Computed values

Within ωB97M-V/SMD//B3LYP-D4, TS2, aqueous HF attack cleaving Hf-N in the cluster HfF3-NHHf(OH)3 (oxidized surface of a nitride of Hf) (3 further explicit waters, etchant at 1 mol/L, a path on which the metal first binds the new group; at this point: Hf-N breaks) is found to have a Hf–N(leaving group) Wiberg bond index of 0.05, an IAO net charge q(Hf) of the central atom of 1.95 e and an IAO partial charge of the leaving nitrogen atom of -0.97 e. TS2, aqueous HCl attack cleaving Hf-N in the cluster HfF3-NH2 (oxidized surface of a nitride of Hf) (3 further explicit waters, etchant at 1 mol/L, its parts already together, a path on which the metal first binds the new group; at this point: Hf-N breaks and H transfer) was studied in ωB97M-V/SMD//B3LYP-D4, where its Hf–N(leaving group) Wiberg bond index equals 0.12, its IAO net charge q(Hf) of the central atom equals 1.76 e and its IAO partial charge of the leaving nitrogen atom equals -0.85 e.